| compound | method | remark | result |
|---|---|---|---|
| gallium-germanium-selenium glass (29 at.% Ga, 13 at.% Ge and 58 at.% Se) | r²SCAN with HSE06's shift | a learned potential made the glass; this method failed a lab check: Tauc gap, between like materials | calculated Tauc gap 1.62 eV |
| Al26.5Hf6.3Zr6.3Y2.9O34.7N23.2 glass | r²SCAN with HSE06's shift | a learned potential made the glass | calculated Tauc gap 3.80 eV; real part of the refractive index at 633 nm 2.092 |
| Al-La-Nb-O glass (cation ratio Al:La:Nb = 50:28:22) | r²SCAN with HSE06's shift | a learned potential made the glass | calculated Tauc gap 4.63 eV; real part of the refractive index at 633 nm 1.923 |
| Ge-Ti-Ta-La-O glass (cation ratio Ge:Ti:Ta:La = 44:32:14:10) | r²SCAN with HSE06's shift | a learned potential made the glass | calculated Tauc gap 4.52 eV; real part of the refractive index at 633 nm 1.987 |
| Al-doped HfO2 glass (5 cation % Al) | r²SCAN with HSE06's shift | a learned potential made the glass | calculated Tauc gap 5.55 eV; real part of the refractive index at 633 nm 2.076 |
| amorphous Ti50Mg34Zr16 oxide | r²SCAN with HSE06's shift | a learned potential made the glass | calculated Tauc gap 4.26 eV; real part of the refractive index at 633 nm 2.166 |
| Ta-Ti-Al-O glass (cation ratio Ta:Ti:Al = 63:31:6) | r²SCAN with HSE06's shift | a learned potential made the glass | calculated Tauc gap 4.46 eV; real part of the refractive index at 633 nm 2.157 |
| amorphous Sn36In32Zn24W8 oxide | r²SCAN with HSE06's shift | a learned potential made the glass | calculated Tauc gap 2.88 eV; real part of the refractive index at 633 nm 2.092 |
| amorphous Ga43Sn42Zn9Al6 oxide | r²SCAN with HSE06's shift | a learned potential made the glass | calculated Tauc gap 2.64 eV; real part of the refractive index at 633 nm 1.974 |
| Si34.8Ca1.8O47.6N15.9 glass | r²SCAN with HSE06's shift | a learned potential made the glass | calculated Tauc gap 5.90 eV; real part of the refractive index at 633 nm 1.619 |
| Nb-doped ZrO2 glass (20 cation % Nb) | r²SCAN with HSE06's shift | a learned potential made the glass | calculated Tauc gap 4.41 eV; real part of the refractive index at 633 nm 2.210 |
| amorphous Ge27Sb24Se49 | r²SCAN with HSE06's shift | a learned potential made the glass; this method failed a lab check: Tauc gap, between like materials | calculated Tauc gap 0.761 eV |
| Si22.8B15.8O45.4N16 glass | r²SCAN with HSE06's shift | a learned potential made the glass | calculated Tauc gap 5.55 eV; real part of the refractive index at 633 nm 1.598 |
| Hf21.5Al11.5Y5.4O48N13.6 glass | r²SCAN with HSE06's shift | a learned potential made the glass | calculated Tauc gap 3.88 eV; real part of the refractive index at 633 nm 2.102 |
| Zr-Hf-Al-O glass (cation ratio Zr:Hf:Al = 39:37:24) | r²SCAN with HSE06's shift | a learned potential made the glass | calculated Tauc gap 5.34 eV; real part of the refractive index at 633 nm 2.055 |
| amorphous Y47Hf37Al16 oxynitride with 35% N | r²SCAN with HSE06's shift | a learned potential made the glass | calculated Tauc gap 3.72 eV; real part of the refractive index at 633 nm 2.214 |
| Al22.3Hf16.8O48.7N12.2 glass | r²SCAN with HSE06's shift | a learned potential made the glass | calculated Tauc gap 4.47 eV; real part of the refractive index at 633 nm 2.014 |
| Si-Y-Ca-O glass (cation ratio Si:Y:Ca = 50:40:10) | r²SCAN with HSE06's shift | a learned potential made the glass | calculated Tauc gap 6.21 eV; real part of the refractive index at 633 nm 1.731 |
| Hf-Ta-Al-O glass (cation ratio Hf:Ta:Al = 74:14:12) | r²SCAN with HSE06's shift | a learned potential made the glass | calculated Tauc gap 5.12 eV; real part of the refractive index at 633 nm 2.056 |
| Hf-W-Al-O glass (cation ratio Hf:W:Al = 44:37:19) | r²SCAN with HSE06's shift | a learned potential made the glass | calculated Tauc gap 4.22 eV; real part of the refractive index at 633 nm 1.948 |
| Zn-W-Sn-O glass (cation ratio Zn:W:Sn = 75:14:11) | r²SCAN with HSE06's shift | a learned potential made the glass | calculated Tauc gap 3.21 eV; real part of the refractive index at 633 nm 2.063 |
| Hf-Mg-Y-O glass (cation ratio Hf:Mg:Y = 72:23:5) | r²SCAN with HSE06's shift | a learned potential made the glass | calculated Tauc gap 5.52 eV; real part of the refractive index at 633 nm 2.013 |
| amorphous Ti71La18Bi11 oxide | r²SCAN with HSE06's shift | a learned potential made the glass | calculated Tauc gap 3.90 eV; real part of the refractive index at 633 nm 2.348 |
| germanium-arsenic-selenium glass (5 at.% Ge, 23 at.% As and 72 at.% Se) | r²SCAN with HSE06's shift | a learned potential made the glass; this method failed a lab check: Tauc gap, between like materials | calculated Tauc gap 1.58 eV |
| amorphous Si24Ge15Ag5Se56 | r²SCAN with HSE06's shift | a learned potential made the glass; this method failed a lab check: Tauc gap, between like materials | calculated Tauc gap 1.55 eV |
| Si26.2Ca17.5O29.3N27 glass | r²SCAN with HSE06's shift | a learned potential made the glass | calculated Tauc gap 4.80 eV; real part of the refractive index at 633 nm 1.837 |
| Al/Hf-doped Ta2O5 glass (10 cation % Al and 7 cation % Hf) | r²SCAN with HSE06's shift | a learned potential made the glass | calculated Tauc gap 4.65 eV; real part of the refractive index at 633 nm 2.079 |
| antimony-sulfur glass (51 at.% Sb and 49 at.% S) | r²SCAN with HSE06's shift | a learned potential made the glass; this method failed a lab check: Tauc gap, between like materials | calculated Tauc gap 1.05 eV |
| amorphous Si68Ca26P6 oxide | r²SCAN with HSE06's shift | a learned potential made the glass | calculated Tauc gap 6.92 eV; real part of the refractive index at 633 nm 1.543 |
| Hf-Si-Al-O glass (cation ratio Hf:Si:Al = 64:26:10) | r²SCAN with HSE06's shift | a learned potential made the glass | calculated Tauc gap 5.73 eV; real part of the refractive index at 633 nm 1.915 |
| amorphous Si61Al15Mg13B11 oxynitride with 46% N | r²SCAN with HSE06's shift | a learned potential made the glass | calculated Tauc gap 5.08 eV; real part of the refractive index at 633 nm 1.761 |
| Y16.2Al14.5Hf11.9O32.1N25.2 glass | r²SCAN with HSE06's shift | a learned potential made the glass | calculated Tauc gap 3.74 eV; real part of the refractive index at 633 nm 2.204 |